Al4SbAs3 (P-43m) by r2SCAN+rVV10 and r2SCAN → average LO phonon energy 47 meV
HfFeIrAl (F-43m) by r²SCAN → average LO phonon energy 33 meV
rhombohedral potassium iodate by r²SCAN → average LO phonon energy 32 meV
Er3CuSiS7 (P63) by r²SCAN → average LO phonon energy 31 meV